Calculated properties

Task: estimate the rev-vdW-DF2 on r2SCAN+rVV10 geometries result for single V adatom on a free-standing pristine GaSe monolayer (remark: the same calculation in r2SCAN+rVV10 missed its lab check; the highest hop lies on one face, not in the crossing).
Answer: saddle-point energy for permeation relative to the free atom -1.29 eV

Q: What does r2SCAN+rVV10 give for one Ta atom on free-standing pristine monolayer GaSe (remark: this method missed its lab check; the highest hop lies on one face, not in the crossing)?
A: The saddle-point energy for permeation relative to the free atom is -1.33 eV and the E<sub>f</sub> of the penetration transition state (μ_Ta = bulk Ta) is 6.98 eV.

Q: What does RPBE on r2SCAN+rVV10 geometries give for Ru adatom on a free-standing 1T-PtS<sub>2</sub> monolayer with a nearest-neighbour S divacancy across the layer, one vacancy in the top and one in the bottom face (remark: the same calculation in r2SCAN+rVV10 missed its lab check; the empty opening is metastable)?
A: The saddle-point energy for permeation relative to the free atom is -3.07 eV and the ΔE<sub>TS</sub> for passing through the sheet (ref. adatom on pristine sheet) is -0.37 eV.

Q: What does r2SCAN+rVV10 give for Mo single atom on a free-standing 1H-WSe<sub>2</sub> monolayer with a single O-for-Se substitution in the top Se layer (remark: this method missed its lab check)?
A: The saddle-point energy for permeation relative to the free atom is 0.12 eV, the E<sub>f</sub> of the penetration transition state (μ_Mo = bulk Mo) is 6.11 eV and the ΔE<sub>TS</sub> for passing through the sheet (ref. adatom on pristine sheet) is 0.84 eV.

Task: estimate the HSE06+rVV10 on r2SCAN+rVV10 geometries result for single Y atom on free-standing graphene with a C monovacancy whose 3 edge atoms are substituted by N (remark: the same calculation in r2SCAN+rVV10 missed its lab check; the highest hop lies on one face, not in the crossing).
Answer: saddle-point energy for permeation relative to the free atom -2.90 eV and ΔE<sub>TS</sub> for passing through the sheet (ref. adatom on pristine sheet) -1.20 eV

Q: What does RPBE on r2SCAN+rVV10 geometries give for Fe adatom on free-standing graphene with a divacancy (remark: the same calculation in r2SCAN+rVV10 missed its lab check; may not be converged)?
A: The saddle-point energy for permeation relative to the free atom is -4.43 eV and the ΔE<sub>TS</sub> for passing through the sheet (ref. adatom on pristine sheet) is -4.45 eV.

Task: estimate the r2SCAN+rVV10 result for single Nb adatom on a free-standing pristine GaS monolayer (remark: this method missed its lab check; the top is a crossing of two electronic states; the highest hop lies on one face, not in the crossing).
Answer: saddle-point energy for permeation relative to the free atom -1.25 eV and E<sub>f</sub> of the penetration transition state (μ_Nb = bulk Nb) 5.51 eV

Task: estimate the r2SCAN+rVV10 result for one In atom on free-standing pristine monolayer 1T-HfS2 (remark: this method missed its lab check; may not be converged).
Answer: saddle-point energy for permeation relative to the free atom 3.52 eV and E<sub>f</sub> of the penetration transition state (μ_In = bulk In) 6.16 eV

Q: What does RPBE-D3(0) on r2SCAN+rVV10 geometries give for one O atom on free-standing monolayer 1H-MoS2 with O in place of one S of the upper face (remark: r2SCAN+rVV10 missed the one such barrier measured; bonds of the sheet break open; changing places with one of the sheet's atoms may be far easier; partly strain, at r2SCAN+rVV10's lattice constant)?
A: The saddle-point energy for passage through the sheet relative to the isolated atom is 0.34 eV, the energy relative to ½ O2 (at the transition state for passing through) is 3.22 eV and the energy relative to an adatom on the pristine sheet (at the transition state for passing through) is 3.75 eV.

Q: What does r2SCAN+rVV10 give for isolated Cr atom on a suspended pristine 1H-MoTe<sub>2</sub> monolayer (remark: this method missed its lab check; the top is a crossing of two electronic states)?
A: The saddle-point energy for permeation relative to the free atom is 0.38 eV and the E<sub>f</sub> of the penetration transition state (μ_Cr = bulk Cr) is 4.13 eV.

Task: estimate the r2SCAN+rVV10 result for single Ir atom on free-standing graphene with a six-atom vacancy (one ring removed) whose 6 edge atoms are each terminated by one H (remark: this method missed its lab check).
Answer: saddle-point energy for permeation relative to the free atom -1.63 eV, E<sub>f</sub> of the penetration transition state (μ_Ir = bulk Ir) 5.96 eV and ΔE<sub>TS</sub> for passing through the sheet (ref. adatom on pristine sheet) -0.44 eV

Q: What does rev-vdW-DF2 on r2SCAN+rVV10 geometries give for isolated Ti atom on a suspended pristine 1H-MoS<sub>2</sub> monolayer (remark: the same calculation in r2SCAN+rVV10 missed its lab check)?
A: The saddle-point energy for permeation relative to the free atom is -0.62 eV.

Q: What does HSE06+rVV10 on r2SCAN+rVV10 geometries give for one Ca atom on a perfect, vacancy-free 1T-PtSe<sub>2</sub> ML sheet (freestanding) (remark: the same calculation in r2SCAN+rVV10 missed its lab check; may not be converged)?
A: The saddle-point energy for permeation relative to the free atom is 0.12 eV.

Task: estimate the HSE06+rVV10 on r2SCAN+rVV10 geometries result for single Re atom on free-standing graphene with a six-atom vacancy (one ring removed) whose 6 edge atoms are each terminated by one H (remark: the same calculation in r2SCAN+rVV10 missed its lab check; a second code binds it more weakly).
Answer: saddle-point energy for permeation relative to the free atom 0.24 eV

Task: estimate the rev-vdW-DF2 on r2SCAN+rVV10 geometries result for isolated Bi atom on defective free-standing ML InSe (one V_Se, upper face) (remark: the same calculation in r2SCAN+rVV10 missed its lab check; the path crosses beside the opening; may not be converged).
Answer: saddle-point energy for permeation relative to the free atom 0.43 eV and ΔE<sub>TS</sub> for passing through the sheet (ref. adatom on pristine sheet) 0.79 eV

Q: What does rev-vdW-DF2 give for single K atom on freestanding 1H-NbS<sub>2</sub> monolayer with one S vacancy in the top S layer (remark: the same calculation in r2SCAN+rVV10 missed its lab check)?
A: The saddle-point energy for permeation relative to the free atom is 2.78 eV, the E<sub>f</sub> of the penetration transition state (μ_K = bulk K) is 3.61 eV and the ΔE<sub>TS</sub> for passing through the sheet (ref. adatom on pristine sheet) is 6.35 eV.